Computed values

* orthorhombic Mg4Se3S (space group Pmn21, No. 31), (100) surface plane, Mg2Se2-terminated, with Mg2SeS beneath, from the bulk band edges: hybrid DFT (HSE06) VBM depth below vacuum 7.0 eV
* ScAlN2 (space group Pmc21), (100) surface, ending in ScN over AlN, from the bulk band edges: hybrid DFT (HSE06) VBM depth below vacuum 3.8 eV
* K3GdAs2S8 (space group C2/c), (010) surface, ending in half a plane of K over KS2, from the bulk band edges: r2SCAN+rVV10 VBM depth below vacuum 4.8 eV
* monoclinic Cs2KRh(CN)6 (space group P21/c, No. 14), (10-1) surface plane, N-terminated, with CN and CN beneath, from the bulk band edges: hybrid DFT (HSE06) VBM depth below vacuum 8.7 eV
* orthorhombic UP2S7 (space group Fddd, No. 70), (111) surface plane, terminated by a half-occupied layer of S, with a half-occupied layer of S and S beneath, from the bulk band edges: r2SCAN+rVV10 VBM depth below vacuum 6.1 eV
* orthorhombic Ba3Sr4O7 (space group Immm, No. 71), (011) surface plane, terminated by a half-occupied layer of Ba, with O, Ba, O and Sr beneath, from the bulk band edges: hybrid DFT (HSE06) VBM depth below vacuum 3.6 eV
* zavaritskite (BiOF) (space group P4/nmm, No. 129), (001) surface plane, F-terminated, with Bi beneath, from the bulk band edges: DFT (r2SCAN) VBM depth below vacuum 6.9 eV
* Ba3CaNb2O9 (space group P-3m1), (01-12) surface, ending in half a plane of O over BaNb, from the bulk band edges: DFT (r2SCAN) VBM depth below vacuum 5.5 eV